Simulation summary

Q: What does DFT (PBEsol) give for O₆SnTi₂ (space group C222, #21) (remark: doubtful: the cell and its end members may not have kept one structure)?
A: The excess enthalpy over a mechanical mixture of P6222 TiO₂ and P6222 SnO₂ is -13.70 meV atom⁻¹.

Q: What does HSE06 hybrid DFT give for TiSn2O6 (space group C222) (remark: doubtful: it includes the strain energy of another functional's geometry)?
A: The excess enthalpy over a mechanical mixture of P6222 TiO₂ and P6222 SnO₂ is -17.51 meV atom⁻¹.